DFT results

Al on Ru's site in amorphous Ru50Ti50, mean over sites | r²SCAN (remark: not checked against measurements; a learned potential made the glass; sites were chosen for an easy hop of the host's atom) | binding energy of the solute–V_Ru pair at neighbouring sites (positive = bound) -0.20 eV | energy barrier for hopping into an adjacent Ru vacancy 0.47 eV
gaseous Sc(NH2)2, name: diamidoscandium | ωB97X-D3(BJ) | zero-point vibrational energy 1.300 eV | minimum harmonic frequency ω_min 118 cm-1 | highest normal-mode frequency (harmonic) 3631 cm-1
non-crystalline Ir80P20, prepared by melt quenching, static atoms | r2SCAN + Kubo-Greenwood on PBEsol geometries (remark: this method missed its lab check on glasses; a learned potential made the glass) | residual dc resistivity 140 micro-ohm cm
substitutional N on the O site in amorphous Ga-Zn-O (Ga:Zn = 1:1), in place of an O atom that had two Ga neighbors at 1.83 and 1.88 Å and one Zn neighbor at 1.99 Å | DD-PBE0 (remark: a learned potential made the glass; not checked against measurements, and a related check on crystals missed; a single hole may be bound too weakly; one site in one model) | effective electron–electron correlation energy U 0.35 eV